Calculations on the (11-20) surface plane of AgGaTe$_2$ in R3m, no. 160 (d$_{slab}$ = 4.4 Å) with PBEsol yield an electron affinity (EA) of 3.8 eV.
Calculations on Nb$_3$W$_9$S$_{16}$Cl$_2$Te$_6$ in P3, no. 143 (closely spaced impurity pair) with SG4 yield an electronic DOS in a window of about ±0.4 eV centered on the Fermi energy of 0.273 states/eV per atom.
With TASK, we obtain for a neutral Au vacancy (site 1 of 2) in Sr2Au6AgZn in C2/m (30-atom cell) an electronic DOS in a window of about ±0.4 eV centered on the Fermi energy of 0.314 states/eV per atom.
With r²SCAN+D3(BJ), we obtain for a freestanding sheet of Hf$_2$SnS$_4$Se$_2$ in Cm, no. 8 (2L) a direction-averaged hole mass m$_h$ (harmonic mean) of 0.392 m₀.
With HLE16, we obtain for a neutral Fr vacancy (next to 4 F and 2 H) in Fr5HF4 in I4/m (30-atom cell) a net μ$_{spin}$ per cell of 1.003 μ_B and a maximum local spin moment of 0.178 μ_B.
Calculations on the (100) surface plane of BeCu$_2$Br$_4$ in I-42m, no. 121 (d$_{slab}$ = 11.2 Å) with PBEsol yield a valence band maximum below the vacuum level of 5.7 eV.
Calculations on a platinum-for-tungsten substitution in WAs$_2$ in C2/m, no. 12 (1 in every 12 substituted) with r²SCAN yield an electronic DOS in a window of about ±0.4 eV centered on the Fermi energy of 0.364 states/eV per atom.
With N12, we obtain for a (10-10)-oriented slab of Zr$_6$Ga$_2$Al (approximately 13 Å thick, indexed in the ordered unit cell, with Si on the outermost Ga sites) an electronic DOS in a window of about ±0.2 eV centered on the Fermi energy of 1.296 states/eV per atom.
With PET-MAD-S 1.6 (machine-learned potential), we obtain for Hf5NbN6 in R32 a compression modulus of 221 GPa.
Calculations on the (010) surface plane of La$_3$Co$_2$Ge$_4$ in C2/m, no. 12 (d$_{slab}$ = 4.2 Å) with BEEF-vdW yield a work function φ of 3.2 eV.
Calculations on the (110) surface of zinc-blende AlAs in F-43m (8.0 Å film) with PBE0@PBE yield a calculated E$_g$ (direct) of 3.021 eV. Measurements on bulk AlAs (zincblende, F-43m) find a smallest direct gap of 3.02 eV (300 K).
With PBEsol, we obtain for Al$_2$Si$_2$S$_3$O$_3$ in P1, no. 1 a calculated energy gap of 2.4 eV.
With LDA, we obtain for a (0001)-oriented slab of Fe (ca. 8 Å thick, outermost iron exchanged for nickel) an electronic DOS in a window of about ±0.2 eV centered on the Fermi energy of 1.228 states/eV per atom, a spin polarization P close to the Fermi level of -3.90 % and a maximum local spin moment of 2.049 μ_B.
Calculations on ZrV$_2$Ge$_2$ in P4/mbm, no. 127 with PET-OMat-S (machine-learned potential) yield a compression modulus of 144 GPa.
Calculations on HfSe2 in R-3m with LDA yield a formation enthalpy of -1.3 eV atom⁻¹.
Calculations on Pt$_8$AgPd$_3$Ge$_4$ in Cm, no. 8 with r²SCAN yield an average distance from Pd to its 13 nearest neighbors of 2.860 Å and an average distance from Ag to its 13 nearest neighbors of 2.887 Å.
Calculations on the (010) surface plane of ordered Mg$_{0.2}$Hg$_{0.8}$Te in R3m, no. 160 (d$_{slab}$ = 4.6 Å) with PBEsol yield a γ$_{surf}$ of 0.2 J/m².
Calculations on Ga substituting for Ti in Ba2TiO4 in P21/c (1 in 4) with r²SCAN+rVV10 (remark: doubtful: it includes the strain energy of another functional's geometry) yield a substitution energy of 6.2 eV.
With r²SCAN, we obtain for Ti$_3$NbMo$_5$ in Imm2, no. 44 an average distance from Ti to its 14 nearest neighbors of 2.966 Å.
With sX-LDA, we obtain for HfSi in Fm-3m an electronic DOS in a window of about ±0.4 eV centered on the Fermi energy of 0.226 states/eV per atom.
Calculations on the (11-20) surface plane of MgYAlGe$_2$ in P3m1, no. 156 (d$_{slab}$ = 4.2 Å) with r²SCAN+SOC yield a calculated E$_g$ (direct) of 0.998 eV.
With HSE06, we obtain for the (100) surface plane of ordered CdS$_{0.2}$Te$_{0.8}$ in Imm2, no. 44 (d$_{slab}$ = 4.5 Å) a calculated energy gap of 2.8 eV.
With PBEsol, we obtain for a chlorine-for-boron substitution in BaB$_6$ in Pm-3m, no. 221 (8.33% Cl substitution) a doped-site bond distance d$_{avg}$, averaged over the 5 nearest neighbours of 2.569 Å and a change in cell volume per atom of 11.23 %.
With HSE06, we obtain for the (101) surface plane of Pt$_3$Ga in I4/mcm, no. 140 (d$_{slab}$ = 6.7 Å) a calculated energy gap of 0.0 eV.